SevenNet-0 (machine-learned potential) run on CrCo4 (I4/m), (110) surface, 3.9 Å film finished: surface energy = 2.5 J/m2
DFT (PBEsol) run on CrIr3 (Pm-3m), Nb substituting for Cr (Nb_{Cr}), sublattice concentration 1/8 finished: substitution energy = -1.2 eV
HSE12s run on Y6Si2AsTe3 (P-1) finished: density of states within about 0.4 eV of the Fermi level = 0.197 states/eV per atom
DFT (r2SCAN) run on IrCoGe2 (110) (P4/mmm), slab thickness = 8.2 Å finished: calculated band gap = 0.0 eV